| Crystal | System | Functional | Remark | Thermochemical reaction threshold ΔE(0 K) [eV] |
|---|---|---|---|---|
| the gas-phase dissociative electron attachment e⁻ + TeOBr2 → TeOBr + Br⁻ | - | CCSD(T)//ωB97X-D3(BJ) | not checked against measurements | -1.19 |
| gas-phase DEA reaction SiCl3Br + e⁻ → SiCl2Br⁻ + Cl | - | B2GP-PLYP-D3(BJ)//ωB97X-D3(BJ) | not checked against measurements | 1.61 |
| electron-induced heterolytic cleavage TiH2F2 → TiHF2⁺ + H⁻ in the gas phase | - | B2GP-PLYP-D3(BJ)//ωB97X-D3(BJ) | not checked against measurements | 10.80 |
| the gas-phase dissociative ionization e⁻ + CNMe → CN⁺ + CH3 + 2 e⁻ | parent molecule: methyl isocyanide | ωB97M-V//ωB97X-D3(BJ) | - | 18.40 |
| the gas-phase dissociative electron attachment e⁻ + CuCl(NCMe) → Cu(NCMe) + Cl⁻ | NCMe: acetonitrile | CCSD(T)//ωB97X-D3(BJ) | not checked against measurements | 1.67 |
| gas-phase dissociative electron attachment e⁻ + nPrOH → CH3CH2CH2O + H⁻ | parent molecule: 1-propanol | B2GP-PLYP-D3(BJ)//ωB97X-D3(BJ) | not checked against measurements | 3.81 |
| gas-phase dissociative electron attachment e⁻ + AlH3(OMe2) → AlH2(OMe2)⁻ (as loosely held pieces) + H | - | B2GP-PLYP-D3(BJ)//ωB97X-D3(BJ) | not checked against measurements | 3.36 |
| EI fragmentation Ta(SH)3 + e⁻ → [SH]⁺ + Ta(SH)2 + 2e⁻ (gas phase) | - | r2SCAN-D4//ωB97X-D3(BJ) | not checked against measurements; a ground state's spin is unsure; the neutral has a lower form | 14.25 |